DFT results

compound  symmetry  case  theory  result
CoMnPd<sub>3</sub>Pt<sub>3</sub>  Pmm2  -  DFT-PBE  distance from palladium to the furthest atom in its first coordination sphere 2.787 Å
PdNi2  Immm  +1.5% uniaxial strain along [001]  DFT-PBE  distance from palladium to the furthest atom in its first coordination sphere 2.652 Å
NiPdSi<sub>2</sub>  Pmn2<sub>1</sub>  +1% uniaxial strain along [001]  DFT-PBEsol  distance from palladium to the furthest atom in its first coordination sphere 2.802 Å; mean strain normal to the load axis -0.365 %
Co<sub>2</sub>Ni<sub>2</sub>PdPt<sub>3</sub>  Pmm2  -1% biaxial strain in the (100) plane  DFT-PBE  distance from palladium to the furthest atom in its first coordination sphere 2.744 Å; strain perpendicular to the (100) plane 1.192 %
PdPtSi<sub>2</sub>  P2<sub>1</sub>/m  -3% biaxial strain in the (010) plane  DFT-PBEsol  distance from palladium to the furthest atom in its first coordination sphere 2.844 Å; strain perpendicular to the (010) plane 3.668 %
Lu4PdGe8  Pmm2  at 2.5 GPa  DFT-PBEsol  distance from palladium to the furthest atom in its first coordination sphere 2.504 Å; volume change -2.624 %
Pb<sub>4</sub>Pd  Ccce  +0.5% uniaxial strain along [010]  DFT-PBEsol  distance from palladium to the furthest atom in its first coordination sphere 2.904 Å; mean strain normal to the load axis -0.178 %
Ba<sub>2</sub>Pd<sub>5</sub>Pt<sub>5</sub>  Cmmm  -  DFT-PBEsol  distance from palladium to the furthest atom in its first coordination sphere 2.725 Å